Calculated properties

HSE gives the fluorine-vacancy pair (Fᵢ–V_Si) in 4H-silicon carbide (space group P6₃mc) (4H polytype, charge -2, spin 1/2, on the quasi-cubic site of Si, about Cs symmetry, nucleus: C with 4 Si at 1.86 to 1.90 Å, 2.86 Å from the atom with the most spin, mean of 2 alike) an isotropic ¹³C hyperfine coupling a of 16.8 MHz, an axial ¹³C hyperfine coupling b (A∥ = a + 2b) of 3.93 MHz, a net spin on the atom (in its Voronoi cell) of 0.035 electrons, a net s spin on the atom (in its PAW sphere) of 0.003 electrons and a net p spin on the atom (in its PAW sphere) of 0.019 electrons.
PBEsol on HSE06 geometries predicts that the carbon-platinum pair (Cᵢ–Pt_Si) in silicon (charge +1, spin 1/2, about Cs symmetry, nucleus: C with 3 Si at 1.81 to 1.84 Å, part of the defect and with the most spin) has an isotropic ¹³C hyperfine coupling a of 34.8 MHz, an axial ¹³C hyperfine coupling b (A∥ = a + 2b) of 36.0 MHz and a net spin on the atom (in its Voronoi cell) of 0.417 electrons.
DD-PBE0 on HSE06 geometries predicts that the boron–vacancy pair (V_C–B_C) in cubic carbon (space group Fd-3m) (charge -1, spin 1, about C3v symmetry, nucleus: C with 4 C at 1.54 to 1.55 Å, 2.45 Å from the atom with the most spin, mean of 6 alike) has an isotropic ¹³C hyperfine coupling a of 13.9 MHz, an axial ¹³C hyperfine coupling b (A∥ = a + 2b) of 2.02 MHz and a net spin on the atom (in its Voronoi cell) of 0.030 electrons.
r²SCAN on HSE06 geometries predicts that the carbon-aluminum pair (C_Si–Al_Si) in alpha-quartz silica (space group P3₂21) (charge 0, spin 1/2, about C1 symmetry, nucleus: C with 3 O at 1.24 to 1.30 Å, part of the defect, 2.52 Å from the atom with the most spin) (remark: in a test radical the isotropic part was over 25% off the all-electron value) has an isotropic ¹³C hyperfine coupling a of -0.14 MHz and an axial ¹³C hyperfine coupling b (A∥ = a + 2b) of 0.95 MHz.
r²SCAN on HSE06 geometries predicts that a carbon-on-oxygen substitution in rutile tin dioxide (charge -1, spin 1/2, about C2v symmetry, nucleus: C with 3 Sn at 2.06 to 2.08 Å, part of the defect and with the most spin) (remark: in a test radical the isotropic part was over 25% off the all-electron value) has an isotropic ¹³C hyperfine coupling a of 161 MHz and an axial ¹³C hyperfine coupling b (A∥ = a + 2b) of 73.1 MHz.